Computed values

With ωB97X-D3(BJ), we obtain for the reactant complex of the gas-phase oxidative addition IrCp + H2O → IrHCp(OH) (triplet) a molar entropy at 298 K and 1 bar referenced to the isolated reactants of -136.1 J/(mol K), a sum of Hirshfeld atomic charges Σq over the fragment from reactant 1 of -0.23 e and a net spin population (α − β) on the first reactant moiety of 1.94.
Calculations on the reaction Ir(Me-amd)(CO)2* → Ir(CH3NC(CH3)NCH2)(CO)2* + H* on Ir(111) precovered with 11.2 Al per nm² (1.61 nm² cell, Me-amd: N,N'-dimethylacetamidinate) with r2SCAN+rVV10//rev-vdW-DF2 (remark: the same calculation in rev-vdW-DF2 missed its lab check on clean surfaces' barriers; the surface itself rearranges; an adsorbed state may be short-lived; the barrier may be far too high, as the path may not begin at the reactant's lowest pose; the search may have missed a lower arrangement of the layer; only an estimate, as no saddle converged) yield a barrier height from the adsorbed reactant to the transition state of 1.55 eV.
With HSE06, we obtain for N on O's site near the interface of Al2SiO5 on GaN(0001) (0.8 Å into the amorphous Al2SiO5 from interface 1, the Ga face, (0001), of GaN against Al2SiO5, at a site bonded to 2 Al + 1 Ga) (remark: one site in one model; this method missed its lab check) an isotropic part of the 14N hyperfine tensor at the atom with the largest spin, charge state 0 of 24.3 MHz.
With binary-encounter-Bethe (BEB) theory on G0W0 levels//ωB97X-D3(BJ), we obtain for gaseous InHCl2 (name: dichlorohydridoindium) (remark: not checked against measurements) a total electron-impact ionization cross section Q_ion(12 eV) of 0.125 Å², a total electron-impact ionization cross section Q_ion(15 eV) of 1.77 Å², a total electron-impact ionization cross section Q_ion(20 eV) of 4.54 Å², a total electron-impact ionization cross section Q_ion(30 eV) of 7.98 Å², a total electron-impact ionization cross section Q_ion(50 eV) of 10.8 Å² and a total electron-impact ionization cross section Q_ion(70 eV) of 11.3 Å².